{"formula": "Os (osmium)", "sg": "No. 194", "case": "cubic stacking inclusion, four layers thick, on (0001), both boundaries taken together", "xc": "PBEsol on r²SCAN geometries", "remark": "not checked against measurements", "fault energy per unit area [mJ/m²]": 1566}
{"formula": "InP (indium monophosphide)", "sg": "No. 216", "case": "(111) coherent twin boundary, rotational twin, free-hole concentration 2×10²⁰ cm⁻³", "xc": "r²SCAN", "remark": "not checked against measurements", "fault energy per unit area [mJ/m²]": 9.4}
{"formula": "SiC (carborundum)", "sg": "No. 186", "case": "stacking fault denoted (3,2) in Zhdanov's notation, lying in the (0001) plane, 4H, Zhdanov sequence along the outward normal of the Si face", "xc": "PBEsol on r²SCAN geometries", "remark": "not checked against measurements", "fault energy per unit area [mJ/m²]": 2.6}
{"formula": "AlN (aluminium nitride)", "sg": "No. 186", "case": "extrinsic (extra-plane) stacking fault on (0001)", "xc": "LDA on r²SCAN geometries", "remark": "not checked against measurements", "fault energy per unit area [mJ/m²]": 303}